DFT results

Ni$_2$Sc$_5$Sn in Fmmm, no. 69 was studied in PBEsol, where its DOS within ~0.4 eV of E$_F$ equals 1.167 states/eV per atom.
NiRu$_2$Sc$_3$ in P4/mmm, no. 123 was studied in vdW-DF-cx, where its DOS within ~0.4 eV of E$_F$ equals 0.572 states/eV per atom.
Within OFR2, a neutral Fe-on-Ga antisite in Fe2NiGa in F-43m (32-atom cell) is found to have a DOS within ~0.4 eV of E$_F$ of 0.561 states/eV per atom, a spin polarisation of the electronic states near the Fermi level of -20.62 %, a total spin magnetic moment of the cell of 43.65 Bohr magnetons and a largest atomic spin magnetic moment of 2.760 Bohr magnetons.
Within r²SCAN, neutral N at an interstitial site in ordered W$_{0.875}$Mo$_{0.125}$ in R-3m, no. 166 (cell size N$_{atoms}$ = 32) is found to have a DOS within ~0.4 eV of E$_F$ of 0.495 states/eV per atom.
Within N12-SX, a W substitutional on Ta (WTa) in tantalum niobium molybdenum phosphide (TaNbMoP₃) in P3m1, No. 156 (site fraction 1/4) is found to have a DOS within ~0.4 eV of E$_F$ of 0.306 states/eV per atom.
Within r2SCAN+rVV10, Hf$_2$Te$_6$Ti in P-31m, no. 162 is found to have a DOS within ~0.4 eV of E$_F$ of 0.378 states/eV per atom.
Within HSE06, neutral B at an interstitial site in Ir$_6$MoRh in P-6m2, no. 187 (cell size N$_{atoms}$ = 24) is found to have a DOS within ~0.4 eV of E$_F$ of 0.751 states/eV per atom.
Al$_8$Hf$_3$Sc in P3m1, no. 156 was studied in MGGAC, where its DOS within ~0.4 eV of E$_F$ equals 0.351 states/eV per atom.
Within r2SCAN+D3(BJ)-ATM, neutral antisite As on the C sublattice (next to 6 Nb) in AsCNbZr in P-3m1, no. 164 (cell size N$_{atoms}$ = 32) is found to have a DOS within ~0.4 eV of E$_F$ of 0.253 states/eV per atom.
La3Se4 in I-43d was studied in HSE06, where its DOS within ~0.4 eV of E$_F$ equals 0.583 states/eV per atom.
Within r2SCAN-L, substitutional Co on the Ru site (site 4 of 7) in Ir$_5$Ru$_7$ in P3m1, no. 156 (4.76% Co-doped) is found to have a DOS within ~0.4 eV of E$_F$ of 0.935 states/eV per atom.
InNTi$_3$ in Cmmm, no. 65 was studied in vdW-DF-C09, where its DOS within ~0.4 eV of E$_F$ equals 0.673 states/eV per atom.
Substitutional W on the Mo site (next to 4 Mo, 1 Ta and 3 Ti) in Mo$_8$TaTi$_3$ in Immm, no. 71 (1 of 24 replaced) was studied in vdW-DF2, where its DOS within ~0.4 eV of E$_F$ equals 0.883 states/eV per atom.
Within HSE06, neutral O at an interstitial site in Nb$_2$Rh$_3$Ta in P4/mmm, no. 123 (cell size N$_{atoms}$ = 24) is found to have a DOS within ~0.4 eV of E$_F$ of 0.575 states/eV per atom.
Sc2VInN in P4/mmm was studied in LDA, where its DOS within ~0.4 eV of E$_F$ equals 0.679 states/eV per atom, its spin polarisation of the electronic states near the Fermi level equals -8.66 % and its largest atomic spin magnetic moment equals 0.984 Bohr magnetons.
Substitutional Pd on the Pt site in PtSrZn in Pnma, no. 62 (1 of 8 replaced) was studied in r2SCAN+SOC, where its DOS within ~0.4 eV of E$_F$ equals 0.329 states/eV per atom.
Within PBEsol, substitutional S on the B site in BZr$_2$ in R-3m, no. 166 (1 of 8 replaced) is found to have a DOS within ~0.4 eV of E$_F$ of 0.723 states/eV per atom.
Within PBEsol+D3(BJ), a neutral In vacancy (site 3 of 3) in In5S7 in C2/m (36-atom cell) is found to have a DOS within ~0.4 eV of E$_F$ of 0.089 states/eV per atom.
BBaIr$_2$P in I4mm, no. 107 was studied in TM, where its DOS within ~0.4 eV of E$_F$ equals 0.281 states/eV per atom.
NiSi$_2$Ta$_2$ in C2/m, no. 12 was studied in LDA, where its DOS within ~0.4 eV of E$_F$ equals 0.293 states/eV per atom.
Within r²SCAN, a neutral missing N atom in NOTi$_6$ in R-3, no. 148 (cell size N$_{atoms}$ = 32) is found to have a DOS within ~0.4 eV of E$_F$ of 0.668 states/eV per atom.
Within r²SCAN, Sr2Fe2OSe2F2 in I4/mmm (remark: doubtful: the run may have ended in a false, metastable or unconverged electronic or spin state) is found to have a DOS within ~0.4 eV of E$_F$ of 0.222 states/eV per atom and a spin polarisation of the electronic states near the Fermi level of -92.80 %.
ordered Sr$_{4.5}$Ca$_{0.5}$Si$_3$ in C2/m, no. 12 was studied in PBEsol, where its DOS within ~0.4 eV of E$_F$ equals 0.550 states/eV per atom.
Mo$_2$Se$_6$Sn in Cm, no. 8 was studied in vdW-DF-cx, where its DOS within ~0.4 eV of E$_F$ equals 0.334 states/eV per atom.